Simulation summary

Q: What does PBEsol give for orthorhombic B4CoFe2Ni (Amm2)?
A: The density of states within about 0.2 eV of the Fermi level is 0.378 states/eV per atom, the spin polarisation near the Fermi level is -11.31 % and the largest spin moment on one atom is 0.714 μB.

Task: estimate the AM05 result for Au2Te2Se (C2/m) (remark: doubtful: the cells may differ in a second way, such as a distortion that only some of them made, so their differences needn't come from the stated change).
Answer: density of states within about 0.2 eV of the Fermi level 0.498 states/eV per atom

Q: What does r2SCAN give for rhombohedral ordered Al0.5Ga0.5 (R-3m) (-1.5% biaxial strain in the (0001) plane)?
A: The density of states within about 0.2 eV of the Fermi level is 0.369 states/eV per atom and the mean Fermi velocity is 14.87 10⁵ m/s.

Q: What does LDA give for orthorhombic AuCaGe2 (Cmcm)?
A: The density of states within about 0.2 eV of the Fermi level is 0.291 states/eV per atom.

Task: estimate the vdW-DF-cx result for rhombohedral Al2C3Ti5 (R-3m) (-1% uniaxial strain along [11-20]).
Answer: density of states within about 0.2 eV of the Fermi level 0.339 states/eV per atom

Q: What does r2SCAN give for orthorhombic Co2Ni2SnU (Imm2) (remark: doubtful: the average over energy may be far from the value at the Fermi level itself, and can even change the other way)?
A: The density of states within about 0.2 eV of the Fermi level is 1.060 states/eV per atom.

Q: What does TASK give for tetragonal Al2CoRh2 (I4/mmm)?
A: The density of states within about 0.2 eV of the Fermi level is 0.952 states/eV per atom, the spin polarisation near the Fermi level is -72.83 % and the largest spin moment on one atom is 2.247 μB.

Q: What does PBEsol give for tetragonal CrMoN2 (P4/mmm) (at 9 GPa)?
A: The density of states within about 0.2 eV of the Fermi level is 0.716 states/eV per atom, the mean Fermi velocity is 3.927 10⁵ m/s, the spin polarisation near the Fermi level is 7.82 % and the largest spin moment on one atom is 2.170 μB.

Q: What does PBEsol give for tetragonal ordered W0.5Mo0.5Co (P4/mmm)?
A: The density of states within about 0.2 eV of the Fermi level is 0.662 states/eV per atom, the mean Fermi velocity is 4.721 10⁵ m/s, the shear modulus (Hill average) is 136.9 GPa, the Young's modulus (Hill average) is 355.6 GPa, the elastic constant C11 is 578.7 GPa and the elastic constant C12 is 124.6 GPa.

Task: estimate the AM05 result for tetragonal Al4LuNb2 (I4/mmm) (+3% biaxial strain in the (001) plane, other dimensions held).
Answer: density of states within about 0.2 eV of the Fermi level 0.528 states/eV per atom

Q: What does r2SCAN give for tetragonal NiRu2Ti (P4/mmm) (on the lattice of WRu2Ni)?
A: The density of states within about 0.2 eV of the Fermi level is 0.956 states/eV per atom, the mean Fermi velocity is 4.044 10⁵ m/s, the shear modulus (Hill average) is 95.09 GPa, the Young's modulus (Hill average) is 251.2 GPa, the elastic constant C11 is 334.2 GPa and the elastic constant C12 is 158.1 GPa.

Q: What does r2SCAN give for Ti2CSn MAX phase (P63/mmc)?
A: The density of states within about 0.2 eV of the Fermi level is 0.442 states/eV per atom.

Task: estimate the LDA result for monoclinic CGeSn8 (Cm).
Answer: density of states within about 0.2 eV of the Fermi level 0.144 states/eV per atom

Task: estimate the PBEsol result for hexagonal MnSb2Sc3Zr3 (P-62m) (at 3 GPa).
Answer: density of states within about 0.2 eV of the Fermi level 1.266 states/eV per atom, largest spin moment on one atom 0.058 μB and spin polarisation near the Fermi level 2.30 %

Q: What does r2SCAN give for orthorhombic CuNiPd4Sn2 (Pmmm) (+4.5% shear strain between [010] and [001])?
A: The density of states within about 0.2 eV of the Fermi level is 0.405 states/eV per atom, the energy relative to the unstrained cell is 6.759 meV/atom and the shear stress is 3.178 GPa.

Task: estimate the HSE06 result for orthorhombic As2CrTi (Pmc21).
Answer: density of states within about 0.2 eV of the Fermi level 0.309 states/eV per atom, spin polarisation near the Fermi level 12.27 % and largest spin moment on one atom 3.260 μB

Q: What does HSEsol give for orthorhombic ordered Ta0.5Nb0.5Pd2 (Cmmm) (+2% biaxial strain in the (001) plane)?
A: The density of states within about 0.2 eV of the Fermi level is 0.353 states/eV per atom, the energy relative to the unstrained cell is 16.94 meV/atom and the mean in-plane stress, positive in tension is 8.370 GPa.

Task: estimate the HSE06 result for hexagonal ordered SnTe0.5Se0.5 (P-6m2).
Answer: density of states within about 0.2 eV of the Fermi level 0.107 states/eV per atom

Task: estimate the AM05 result for tetragonal AlCu3Ru (I4mm).
Answer: density of states within about 0.2 eV of the Fermi level 0.715 states/eV per atom

Q: What does LDA give for rhombohedral C5Mo2Ti2W (R3m)?
A: The density of states within about 0.2 eV of the Fermi level is 0.484 states/eV per atom.

Task: estimate the LDA result for rhombohedral AgCdNi2Sc4 (R-3m).
Answer: density of states within about 0.2 eV of the Fermi level 0.768 states/eV per atom

Q: What does MS-B86bl give for tetragonal GeLa4Mg3 (P4/mmm)?
A: The density of states within about 0.2 eV of the Fermi level is 0.948 states/eV per atom.

Q: What does HSE06 give for rhombohedral CsDySe2 (R-3m) (remark: doubtful: the run may have ended in a false, metastable or unconverged electronic or spin state)?
A: The density of states within about 0.2 eV of the Fermi level is 0.726 states/eV per atom and the spin polarisation near the Fermi level is -100 %.

Task: estimate the PBEsol result for tetragonal Al3Co4Nb (I4/mmm).
Answer: density of states within about 0.2 eV of the Fermi level 0.415 states/eV per atom, spin polarisation near the Fermi level 46.72 %, largest spin moment on one atom 0.569 μB, magnetocrystalline anisotropy (positive for an easy axis) 0.020 meV/atom, magnetocrystalline anisotropy per volume (positive for an easy axis) 0.264 MJ/m³ and orbital moment of the most magnetic element 0.014 μB